Crystal	Method	Vertical position of In above the clean surface's outermost atoms [Å]	In displacement from the ideal lattice site [Å]	In–Rh nearest-neighbour distance [Å]	Bader charge on In [e]	Maximal displacement magnitude among host atoms [Å]
one In dopant at a first-layer Rh lattice site of the Rh(111) slab	rev-vdW-DF2	0.51	0.51	2.78	0.56	0.04